[r2SCAN meta-GGA] Ni₈ZnSi₂ (space group Immm, no. 71): mean Bader basin volume (Ni) = 11.2 Å³, mean Bader basin volume (Zn) = 10.4 Å³, mean Bader basin volume (Si) = 10.4 Å³
[r²SCAN+rVV10] K₃La₂ScTe₆ (space group C2/m, no. 12): mean Bader basin volume (K) = 22.6 Å³, mean Bader basin volume (La) = 23.6 Å³, mean Bader basin volume (Sc) = 12.5 Å³, mean Bader basin volume (Te) = 51.4 Å³